{"formula": "CoPt3Y4", "sg": "Pmm2", "xc": "r2SCAN", "mean spins with what they induce (Co) [μB]": 1.23}
{"formula": "Ca4F10Mn", "sg": "R-3m", "xc": "r2SCAN+U", "mean spins with what they induce (Mn) [μB]": 5}
{"formula": "IrMgO6Sr2", "sg": "Fm-3m", "xc": "r2SCAN", "mean spins with what they induce (Ir) [μB]": 2.74}
{"formula": "CrSbSe3 (chromium antimony triselenide)", "sg": "P21/m", "xc": "r2SCAN+rVV10", "mean spins with what they induce (Cr) [μB]": 3}
{"formula": "NaAcCoO4", "sg": "P21/m", "xc": "r2SCAN+U", "mean spins with what they induce (Co) [μB]": 5}
{"formula": "Rh3Pd2Pt4", "sg": "C2/m", "xc": "r2SCAN", "mean spins with what they induce (Pd) [μB]": 0.42}
{"formula": "AsCrO5", "sg": "P21/c", "xc": "r2SCAN+U+rVV10", "mean spins with what they induce (Cr) [μB]": 1}
{"formula": "ZnCoF6", "sg": "P-31c", "xc": "r2SCAN+U", "mean spins with what they induce (Co) [μB]": 1}
{"formula": "Cl6KRbV", "sg": "C2", "xc": "r2SCAN+U+rVV10", "mean spins with what they induce (V) [μB]": 1}
{"formula": "I6NbSn", "sg": "C2/m", "xc": "r2SCAN+rVV10", "mean spins with what they induce (Nb) [μB]": 1}
{"formula": "Br2Cl4Cs2W", "sg": "I4/mmm", "xc": "r2SCAN+U+rVV10", "mean spins with what they induce (W) [μB]": 2}
{"formula": "rutile chromium(IV) oxide", "sg": "P42/mnm", "xc": "r2SCAN", "mean spins with what they induce (Cr) [μB]": 2}